Calculated properties

## low-density non-crystalline InGaZnO₄ (mass density 5.53 g/cm³), O atom (of a hydroxyl; neighbours In at 2.19 Å (which has 5 O), In at 2.30 Å (6 O); H at 0.970 Å; 0.97 Å from the defect) at interstitial H (charge -1; as a hydroxyl; nearest metals In at 2.5 Å, In at 2.7 Å, Ga at 2.9 Å, In at 3.0 Å and Ga at 3.0 Å)
r2SCAN meta-GGA results
remark: not checked against measurements; a learned potential made the glass; it may ionize in a larger cell; metals trap two of the electrons, and in HSE06 such forms are almost never as stable as charge +1; without the cell's charged background, about 0.2 eV higher per unit of positive charge; with the core hole its sign may differ
initial-state O 1s binding-energy shift (relative to its element's mean in the defect-free film): -0.03 eV
initial-state O 1s binding-energy shift (relative to the same atom without the defect): 0.55 eV